| Crystal | System | Theory | Remark | Standard reduction potential vs. SHE [V] |
|---|---|---|---|---|
| aqueous half-reaction [Fe(C10H12N2O8)(H2O)]⁻ + e⁻ ⇌ [Fe(C10H12N2O8)]²⁻ + H2O | ligand, in any protonation state: ethylenediaminetetraacetate | PBE0-D3(BJ)/SMD//B3LYP-D4 with no outer waters and a literature proton hydration energy | the same calculation in ωB97M-V/SMD missed its lab check; the method's mean absolute error on like measurements is 0.38 V | 0.03 |
| [Cu(C₄H₄O₄)(H₂O)₅](aq) + e⁻ ⇌ [Cu(C₄H₄O₄)(H₂O)]⁻(aq) + 4 H₂O | ligand, in any protonation state: succinate | r2SCAN-D4/SMD//B3LYP-D4 with no outer waters and a literature proton hydration energy | the same calculation in ωB97M-V/SMD missed its lab check; the method's mean absolute error on like measurements is 0.26 V | -0.10 |
| the aqueous half-reaction [Cu(NH2OH)3(H2O)3]²⁺ + e⁻ ⇌ [Cu(NH2OH)3]⁺ + 3 H2O | ligand, in any protonation state: hydroxylamine | LC-ωPBE-D3(BJ)/SMD//B3LYP-D4 with no outer waters and a literature proton hydration energy | the same calculation in ωB97M-V/SMD missed its lab check; the method's mean absolute error on like measurements is 0.44 V | 0.69 |
| [WO₂F₂(OH)(H₂O)]⁻/[WOF₂(OH)₃]²⁻ redox couple in water | - | LC-ωPBE-D3(BJ)/SMD//B3LYP-D4 with no outer waters and a literature proton hydration energy | the same calculation in ωB97M-V/SMD missed its lab check; the method's mean absolute error on like measurements is 0.44 V | -1.08 |
| aqueous half-reaction [GeCl(OH)3] + 2 H⁺ + 2 e⁻ ⇌ [GeCl(OH)(H2O)2] | - | ωB97M-V/SMD//B3LYP-D4 with no outer waters | this method missed its lab check; the method's mean absolute error on like measurements is 0.49 V | -0.24 |
| the aqueous half-reaction [Cu(C2H4NO2)(H2O)3]⁺ + e⁻ ⇌ [Cu(C2H4NO2)(H2O)] + 2 H2O | ligand, in any protonation state: acetohydroxamate | PBE0-D3(BJ)/SMD//B3LYP-D4 with no outer waters and a literature proton hydration energy | the same calculation in ωB97M-V/SMD missed its lab check; the method's mean absolute error on like measurements is 0.38 V | -0.01 |
| [Co(C₅H₇O₂)(H₂O)₄]²⁺(aq) + e⁻ ⇌ [Co(C₅H₇O₂)(H₂O)₄]⁺(aq) | ligand, in any protonation state: acetylacetonate | ωB97M-V/C-PCM//B3LYP-D4 with no outer waters and a literature proton hydration energy | the same calculation in ωB97M-V/SMD missed its lab check | 2.21 |
| the aqueous half-reaction [Cu(C2H3O3)(H2O)4]⁺ + e⁻ ⇌ [Cu(C2H3O3)(H2O)] + 3 H2O | ligand, in any protonation state: glycolate | ωB97M-V/SMD//B3LYP-D4 with no outer waters and a literature proton hydration energy | this method missed its lab check; the method's mean absolute error on like measurements is 0.49 V | 0.54 |
| aqueous [TiF₃(OH)₂]⁻/[TiF₃(OH)₂]²⁻ couple | - | PBE0-D3(BJ)/SMD//B3LYP-D4 with no outer waters and a literature proton hydration energy | the same calculation in ωB97M-V/SMD missed its lab check; the method's mean absolute error on like measurements is 0.38 V | -1.55 |
| the aqueous half-reaction [TeO2(OH)4]²⁻ + 2 H⁺ + 2 e⁻ ⇌ [TeO3]²⁻ + 3 H2O | - | ωB97M-V/SMD//B3LYP-D4 with 12 explicit outer waters | the method's mean absolute error on like measurements is 0.19 V | 0.94 |